compound; system; theory; remark; result
the aqueous cleavage of the Si-Ge bond of Si(OH)-Ge at a corner of a ten-atom cage cut from silicon and capped with H, as on a (111) face, with Si elsewhere (a cluster model of SiGe) by HF2⁻; 3 further explicit waters, etchant at 1 mol/L, associative path; LC-ωPBE-D3(BJ)/SMD//B3LYP-D4; "this method missed its lab check; the change with temperature is unreliable; rough, as its top isn't a saddle; ωB97M-V's barriers for Ge and SiGe are far above those from measured etch rates"; log10 of the Eyring rate constant per bond (s⁻¹) at 80 °C and 1 M etchant -1.4
amorphous InGa3Zn2O8 with an amorphous HfO2 overlayer; "O atom (bonded to 1 Si at 1.62 Å, 1 Ga at 2.16 Å and 1 In at 2.18 Å; bonded to the added Si; 2.5 Å into the amorphous InGa3Zn2O8 from the interface) at Si on Ga's site with added H (charge +2; 1.8 Å into the amorphous InGa3Zn2O8 from the interface) in a stack"; HSE06; "one small model of the interface; includes a wider rearrangement of the stack"; q_O (IAO, ground state) -0.87 e
bare Mo(110); C atom (bonded to 2 H and 2 C) of intact adsorbed CpH, coverage 0.89 per nm²; RPBE ΔSCF on r2SCAN+rVV10 geometries; its lab check passed, but had no case like this; C 1s binding energy (referenced to the Fermi level, calibrated to one measured line) 284.88 eV
Ge(100)-(2×1), with one SH and one H on each dimer, and every SH on the same side of the row; band of the antisymmetric Hf-Cl stretch of Cl bonded to Hf (one mode per cell) at the reacting site after the step S-H* + HfCl4 → S-HfCl3* + HCl, 1.3 nm² cell; r2SCAN+rVV10; the product may have lower forms; "ν̃_harm 335 cm⁻¹; harmonic vibrational frequency upon H-to-D isotopic substitution 335 cm⁻¹"
a-In-Zn-O (cation ratio In:Zn = 1:5); Zn atom (bonded to 5 O at 1.96 to 2.22 Å), non-defective cell, melt-quench realization 3; r2SCAN with semicore states; "such values missed their lab check; a learned potential made the glass"; nuclear quadrupole coupling constant C_Q of ⁶⁷Zn -22.6 MHz
the aqueous cleavage of the Si-O bond of SiF3-OSiH3 (a cluster model of SiO2) by H3PO4; 4 further explicit waters, etchant at 1 mol/L, associative path; PBE0-D3(BJ)/SMD//B3LYP-D4; this method missed its lab check; "reactant-complex free energy at 25 °C, referenced to the free reactants 20.8 kJ mol⁻¹; G_rel of the 1st TS (forming Si–O bond, 25 °C, zero at separated reactants) 24.2 kJ mol⁻¹; G_rel of the 1st intermediate (adduct, T = 25 °C, referenced to separated reactants) 1.3 kJ mol⁻¹; relative free energy of TS2 at 25 °C (Si-O bond formation, separated reactants taken as zero) 34.7 kJ mol⁻¹; relative Gibbs energy of the adduct INT2 (25 °C, separated reactants as zero) 12.1 kJ mol⁻¹; relative Gibbs energy of intermediate 3 (adduct, 25 °C, separated reactants = 0) 22.5 kJ mol⁻¹"
a-In-Ga-O (cation ratio In:Ga = 1:1); "Ga atom (bonded to 5 O; 2.64 Å from the defect) at an O vacancy (charge +2; the missing O was bonded to 2 In and 1 Ga; nearest metals In at 1.9 Å, In at 2.3 Å, Ga at 2.6 Å, Ga at 3.1 Å and In at 3.2 Å)"; LAK on r2SCAN geometries; "such values missed their lab check; a learned potential made the glass"; ⁷¹Ga QCC (C_Q) -34.7 MHz
gaseous RhH(PH2)Cp(CO); -; ωB97X-D3(BJ); -; net dipole moment 2.95 D